First-principles data

In3B3N4As2 in Amm2; SCAN+rVV10; volume 16.6 Å³ per atom
BaSc2B2O7 in Cmcm; DFT-r2SCAN; electron effective mass 1.07 electron masses
GaSbSeTe2 in R3m, rhombohedral, at 1 GPa; DFT (LDA); calculated band gap 0.00 eV
C5H5I3GaN in P21/c, on the lattice of C5H5Br3GaN; HSE06+D3(BJ); bulk modulus 22 GPa